Calculated properties

Task: estimate the ωB97M-V/SMD//B3LYP-D4 with no outer waters result for [Ce(H3SiO4)2(H2O)6]⁺ in aqueous solution (square antiprismatic, doublet, ligand bound by 2 O, protonated at O ×6; ligand, in any protonation state: silicate).
Answer: Ce charge in Knizia's intrinsic atomic orbital scheme 1.41 e, average net charge per H3SiO4 ligand from IAO population analysis -0.55 e, mean net charge per inner-sphere water molecule in the intrinsic atomic orbital basis 0.12 e, IAO partial charge of the most positively charged hydrogen atom 0.426 e and Ce spin population 1.01